Calculated properties

At the r2SCAN level, ZrTi3Si2Ge2 (Pm) (-1% biaxial strain in the (001) plane) shows a density of electronic states g(E) within roughly 0.2 eV on either side of the Fermi level of 0.363 states/eV per atom, a strain-induced change in total energy of 2.744 meV/atom and an average of the two in-plane principal stresses (tension taken as positive) of -2.637 GPa.

At the PBEsol level, SnCu3 (P6_3/mmc, No. 194) (ε_biax = -3% in the (0001) plane) shows a density of electronic states g(E) within roughly 0.2 eV on either side of the Fermi level of 0.261 states/eV per atom.

At the optB88-vdW level, MoW2Nb3 (P3m1, No. 156) shows a density of electronic states g(E) within roughly 0.2 eV on either side of the Fermi level of 0.608 states/eV per atom.

At the LDA level, BaSb2 (P2_1/m, No. 11) (ε_biax = +3% in the (001) plane) shows a density of electronic states g(E) within roughly 0.2 eV on either side of the Fermi level of 0.163 states/eV per atom, a strain-induced change in total energy of 10.74 meV/atom and an average of the two in-plane principal stresses (tension taken as positive) of 1.737 GPa.

At the SCAN level, Re3C (Cmcm, No. 63) shows a density of electronic states g(E) within roughly 0.2 eV on either side of the Fermi level of 0.246 states/eV per atom.

At the PBE level, a sheet of MoReSe4 (+2.25% uniaxial strain along a shortest lattice vector, other dimensions held) shows a density of electronic states g(E) within roughly 0.2 eV on either side of the Fermi level of 0.569 states/eV per atom, a strain-induced change in total energy of 3.750 meV/atom and a σ2D (uniaxial, tensile positive) of 1.592 N/m.

At the PBE level, MoCuCo2 (P4/mmm) shows a density of electronic states g(E) within roughly 0.2 eV on either side of the Fermi level of 1.111 states/eV per atom and a mean carrier speed at the Fermi energy of 2.598 10⁵ m/s.

According to r2SCAN, Cu2AgTaTi (I4mm, No. 107) has a density of electronic states g(E) within roughly 0.2 eV on either side of the Fermi level of 0.955 states/eV per atom.

According to WC, In2GaPAs2 (Immm) has a density of electronic states g(E) within roughly 0.2 eV on either side of the Fermi level of 0.533 states/eV per atom.

At the PBE+D3(BJ) level, rock-salt SnP (Fm-3m) (+1.5% uniaxial strain along [001]) shows a density of electronic states g(E) within roughly 0.2 eV on either side of the Fermi level of 0.319 states/eV per atom, a mean carrier speed at the Fermi energy of 13.85 10⁵ m/s, a strain-induced change in total energy of 2.428 meV/atom and a uniaxial stress (tension positive) of 2.353 GPa.

According to PBEsol, EuGe2-type CaSi2 (P-3m1, No. 164) (ε_biax = -2.25% in the (11-20) plane) has a density of electronic states g(E) within roughly 0.2 eV on either side of the Fermi level of 0.219 states/eV per atom, a mean carrier speed at the Fermi energy of 6.456 10⁵ m/s and an average of the two in-plane principal stresses (tension taken as positive) of -2.508 GPa.

According to PBE, Nb5Zr (P2/m, No. 10) has a density of electronic states g(E) within roughly 0.2 eV on either side of the Fermi level of 1.508 states/eV per atom.